1. ordered Ga₀.₅Al₀.₅Bi (P1, triclinic), P on the Bi site (site 6 of 6), 1 of 12 replaced: PBE+D3(BJ) calculated gap between filled and empty levels 0.000 eV
2. YSc₂N₃ (Pmmm, orthorhombic): PBE calculated gap between filled and empty levels 0.000 eV
3. Al₆C₃N₂ (R3̄m, rhombohedral): HSE06 calculated gap between filled and empty levels 0.242 eV
4. In₂AlAsSb₂ (Imm2, orthorhombic), Zn on the Al site, biaxial ε∥ = -4.5% on (001) ≡ {001}_tet, doping level 1/5: PBE calculated gap between filled and empty levels 0.000 eV
5. In2Ga2NAs3 (Pm): TPSS calculated gap between filled and empty levels 0.000 eV
6. MgHg3Zn2O6 (P3m1): r2SCAN+rVV10 calculated gap between filled and empty levels 0.000 eV
7. IrCo₃Si₄ (R3, rhombohedral), neutral Si-on-Ir antisite, cell size N_atoms = 32: PBE (remark: doubtful: the moment doesn't fit the electron count, so bands are partly filled on this k-mesh) calculated gap between filled and empty levels 0.000 eV
8. potassium tetrafluoroaurate (I4/mcm, tetragonal): PBE+D3(BJ) calculated gap between filled and empty levels 2.064 eV
9. ordered Si₀.₅Ge₀.₅ (P3m1, trigonal), P on the Si site (next to 3 Ge and 1 Si), 1 of 12 replaced: HSEsol calculated gap between filled and empty levels 0.000 eV
10. WMoSTe₃ (P3m1, trigonal), neutral S vacancy, cell size N_atoms = 24: LDA calculated gap between filled and empty levels 0.186 eV
11. InSbSeTe₂ (R3m, rhombohedral), Mg on the Sb site, doped with 14.3% magnesium: LDA calculated gap between filled and empty levels 0.000 eV
12. In₂AlSbAs₂ (I4̄m2, tetragonal), neutral Al vacancy, biaxial ε∥ = -3%, (001) plane in the ordered lattice's basis, cell size 30 atoms: PBEsol calculated gap between filled and empty levels 0.000 eV
13. ordered Sn₀.₁Si₀.₄Ge₀.₅ (Cm, monoclinic), neutral Ge vacancy (next to 4 Si), cell size N_atoms = 30: PBEsol calculated gap between filled and empty levels 0.000 eV
14. ordered Ga₀.₈Al₀.₂Sb (Cm, monoclinic), Sn on the Sb site (site 1 of 5), 1 of 15 replaced: PBEsol calculated gap between filled and empty levels 0.000 eV
15. Ge2STe (Pm), Al substituting for Ge (2-fold site), under +0.8% of biaxial strain in the (001) plane (on the ordered crystal's own axes), 1 in 16: HSE06 calculated gap between filled and empty levels 0.000 eV
16. SrSi2 (P4332), Ge substituting for Si, 1 in 16: PBE+D3(BJ) calculated gap between filled and empty levels 0.000 eV
17. Hf₂TiS₃Se₃ (P3m1, trigonal), As on the S site (site 3 of 3), doped with 16.7% arsenic: HSEsol (remark: doubtful: the moment doesn't fit the electron count, so bands are partly filled on this k-mesh) calculated gap between filled and empty levels 0.000 eV, net spin moment of the cell 0.629 μB, largest spin moment on one atom 0.188 μB
18. Y2Sc3N5 (C2/m), neutral Sc-on-Y antisite, 30-atom cell: PBE calculated gap between filled and empty levels 0.096 eV
19. ordered Ge₁.₅Si₁.₅N₄ (Cc, monoclinic), vanadium on the Ge site (site 2 of 3), 1 of 6 replaced: HSE06 calculated gap between filled and empty levels 2.354 eV, largest spin moment on one atom 0.967 μB
20. rock-salt magnesium selenide (Fm3̄m, cubic), neutral Se vacancy, cell size N_atoms = 54: PBE calculated gap between filled and empty levels 0.613 eV
21. HfZr₂Se₆ (P3̄m1, trigonal), Bi on the Zr site, 1 of 8 replaced: PBEsol calculated gap between filled and empty levels 0.000 eV
22. In₅GaPAs₅ (P3m1, trigonal), neutral As-on-In antisite (site 5 of 5), cell size N_atoms = 36: LDA calculated gap between filled and empty levels 0.000 eV
23. ordered GaSb₀.₅As₀.₅ (P4̄m2, tetragonal), neutral Ga vacancy (next to 4 As), cell size N_atoms = 24: LDA calculated gap between filled and empty levels 0.000 eV
24. ordered Si₀.₁₂₅Ge₀.₈₇₅ (Amm2, orthorhombic), Al on the Ge site (site 4 of 5), 1 of 28 replaced: PBEsol calculated gap between filled and empty levels 0.000 eV
25. thallium gallium diselenide (P6̄m2, hexagonal), neutral Tl-on-Ga antisite, cell size N_atoms = 32: LDA calculated gap between filled and empty levels 0.106 eV
26. Si₆CGe₅ (Pmm2, orthorhombic), neutral C-on-Si antisite (site 4 of 4), cell size N_atoms = 48: HSE06 calculated gap between filled and empty levels 0.085 eV
27. SnSi5 (P3m1), Bi substituting for Sn, 1 in 4: r2SCAN calculated gap between filled and empty levels 0.000 eV, calculated widest gap near the Fermi level 0.217 eV
28. ordered MoS₀.₅Se₁.₅ (P3m1, trigonal), neutral Mo vacancy (next to 3 S and 3 Se), cell size N_atoms = 24: PBEsol calculated gap between filled and empty levels 0.000 eV
29. LaPtSb (F4̄3m, cubic), neutral La vacancy, cell size N_atoms = 24: SCAN calculated gap between filled and empty levels 0.000 eV
30. ordered In₀.₇₅Al₀.₂₅N (P3m1, trigonal), Ge on the Al site, 1 of 4 replaced: r2SCAN calculated gap between filled and empty levels 0.000 eV
31. antimony telluride (R3̄m, rhombohedral): PBE+D3(BJ) calculated gap between filled and empty levels 0.095 eV
32. PbSnTe₂ (Cmmm, orthorhombic), neutral Te vacancy (next to 2 Pb and 4 Sn), biaxially strained by -1% in the (110) plane ({100} in cubic notation), cell of 32 atoms: PBEsol calculated gap between filled and empty levels 0.000 eV